orthorhombic Sn2La2ZnMg (space group Immm, No. 71)
functional: HSE06 hybrid DFT
density of states N(E) averaged over approximately E_F ± 0.4 eV: 0.394 states/eV per atom
modulus of rigidity (Hill average): 36.55 GPa
aggregate Young's modulus Y (VRH): 89.91 GPa
mixing enthalpy with respect to I4/mmm MgLaSn and I4/mmm ZnLaSn: -0.965 meV/atom
Poisson's ratio (Voigt–Reuss–Hill average): 0.230
polycrystalline P-wave velocity: 4.146 km/s

monoclinic NiNbHfSi2 (space group C2/m, No. 12), Ni-site Co (Co_Ni), site fraction 1/6
functional: HSE06 hybrid DFT
density of states N(E) averaged over approximately E_F ± 0.4 eV: 0.374 states/eV per atom

trigonal Zn2Ag2Ca3P4 (space group P-3m1, No. 164), neutral Zn vacancy (V_Zn), supercell size: 33 atoms
functional: DFT (PBEsol)
density of states N(E) averaged over approximately E_F ± 0.4 eV: 0.244 states/eV per atom

hexagonal Au2Nb (space group P6/mmm, No. 191), Au-site Cd (Cd_Au), site fraction 1/18
functional: v2-sregTM
density of states N(E) averaged over approximately E_F ± 0.4 eV: 0.461 states/eV per atom

tetragonal Pd8Sc2Te (space group P4/mmm, No. 123), neutral H interstitial (H_i), supercell size: 33 atoms
functional: r2SCAN meta-GGA
density of states N(E) averaged over approximately E_F ± 0.4 eV: 0.266 states/eV per atom

hexagonal AlTaTi6C4 (space group P-6m2, No. 187), neutral Ti vacancy (V_Ti) (site 2 of 3), supercell size: 48 atoms
functional: DFT (PBEsol)
density of states N(E) averaged over approximately E_F ± 0.4 eV: 0.449 states/eV per atom

hexagonal InSc4N3 (space group P63/mmc, No. 194)
functional: r2SCAN+SOC
density of states N(E) averaged over approximately E_F ± 0.4 eV: 0.248 states/eV per atom

LaZnSi (space group Cmcm)
functional: r2SCAN meta-GGA
density of states N(E) averaged over approximately E_F ± 0.4 eV: 0.561 states/eV per atom
modulus of rigidity (Hill average): 62.24 GPa
aggregate Young's modulus Y (VRH): 148.8 GPa
Poisson's ratio (Voigt–Reuss–Hill average): 0.195
polycrystalline P-wave velocity: 5.364 km/s
S-wave velocity of the polycrystalline material: 3.302 km/s

tetragonal Al5Ir (space group I4/mcm, No. 140), neutral Al self-interstitial (Al_i), supercell size: 24 atoms
functional: r2SCAN-L
density of states N(E) averaged over approximately E_F ± 0.4 eV: 0.228 states/eV per atom

NbRu2Al (space group Fm-3m), Li substituting for Al, 1 in 8
functional: DFT (PBEsol)
density of states N(E) averaged over approximately E_F ± 0.4 eV: 0.378 states/eV per atom

HfTa2Nb3N6 (space group P-6m2)
functional: DFT-LDA
density of states N(E) averaged over approximately E_F ± 0.4 eV: 0.231 states/eV per atom

Ru2PtAl3 (space group Cmmm), neutral Ru vacancy, 24-atom cell
functional: DFT (PBEsol)
density of states N(E) averaged over approximately E_F ± 0.4 eV: 0.324 states/eV per atom

tetragonal In5AuLa (space group P4/mmm, No. 123)
functional: DFT (PBEsol)
density of states N(E) averaged over approximately E_F ± 0.4 eV: 0.441 states/eV per atom

Nb5Fe (space group C2/m)
functional: HSE12s
density of states N(E) averaged over approximately E_F ± 0.4 eV: 0.826 states/eV per atom
spin polarization near E_F: -4.93 %
maximum spin magnetic moment on a single atom: 3.419 μB

Ta2RuAl3 (space group P63/mmc)
functional: r2SCAN meta-GGA
density of states N(E) averaged over approximately E_F ± 0.4 eV: 0.607 states/eV per atom

tetragonal Bi5GaBa2 (space group I4mm, No. 107), Ga-site In (In_Ga), site fraction 1/4
functional: HSE06 hybrid DFT
remark: doubtful
density of states N(E) averaged over approximately E_F ± 0.4 eV: 0.371 states/eV per atom

WC-type MoC, Mo-site Sn (Sn_Mo), site fraction 1/18
functional: r2SCAN+SOC
density of states N(E) averaged over approximately E_F ± 0.4 eV: 0.277 states/eV per atom

orthorhombic In2Al2SbTe3 (space group Imm2, No. 44)
functional: v2-sregTM
density of states N(E) averaged over approximately E_F ± 0.4 eV: 0.352 states/eV per atom

TiO (space group P-62m), Zn substituting for Ti (6-fold site), 1 in 18
functional: r2SCAN meta-GGA
density of states N(E) averaged over approximately E_F ± 0.4 eV: 0.185 states/eV per atom

HfZr3Bi4 (space group Pmmn), Ta substituting for Hf, 1 in 4
functional: HSE03
density of states N(E) averaged over approximately E_F ± 0.4 eV: 0.502 states/eV per atom

cubic AgFr2F6 (space group Fm-3m, No. 225), neutral Ag vacancy (V_Ag), supercell size: 36 atoms
functional: AM05
remark: doubtful: the average over energy may be far from the value at the Fermi level itself, and can even change the other way
density of states N(E) averaged over approximately E_F ± 0.4 eV: 1.608 states/eV per atom

tetragonal PtTa4 (space group I4/m, No. 87), Pt-site Ni (Ni_Pt), site fraction 1/5
functional: DFT (PBEsol)
density of states N(E) averaged over approximately E_F ± 0.4 eV: 0.797 states/eV per atom

tetragonal AgAu2 (space group I4/mmm, No. 139)
functional: DFT (PBEsol)
density of states N(E) averaged over approximately E_F ± 0.4 eV: 0.269 states/eV per atom

Pt3Sn4 (space group R-3m)
functional: optB88-vdW
density of states N(E) averaged over approximately E_F ± 0.4 eV: 0.333 states/eV per atom